* Ta2NiS5 (space group Cmcm): r2SCAN + spin-orbit coupling (remark: The undoped crystal's own electrons and holes change the coefficient by 10 μV/K or more up to 10²⁰ per cm³ at 300 K, up to 10²⁰ at 600 K and up to 10²¹ at 900 K, and the second set's often at heavier doping and lower temperature too. Those values, of which some even have their sign reversed, hang on the gap, and on giving electrons and holes the same relaxation time. r2SCAN usually makes a gap too narrow. HSE06 gives these bands a gap of 0.46 eV) undoped Seebeck coefficient (300 K) -5 μV/K, undoped Seebeck coefficient (600 K) -12 μV/K, undoped Seebeck coefficient (900 K) -31 μV/K
* Rb$_2$CuBr$_3$ (space group Pnma, no. 62): r2SCAN+rVV10 mean on site force constant (Rb) 33 N/m, mean on site force constant (Cu) 39 N/m, mean on site force constant (Br) 49 N/m
* K2Mn3Te4 (space group Ibam), at 300 K: r2SCAN+rVV10 frequency below which heat is carried in 100 nm grains (50%) 34 cm-1, frequency below which heat is carried in 100 nm grains (90%) 96 cm-1
* PtCrSnO$_6$ (space group P4$_2$nm, no. 102): r2SCAN mean phonon frequency 404 cm-1, Debye temperature of the mean phonon frequency 774 K, widest phonon gap 46 cm-1, zero point energy 75.1 meV/atom, isochoric specific heat at 298 K 0.350 J/(g K)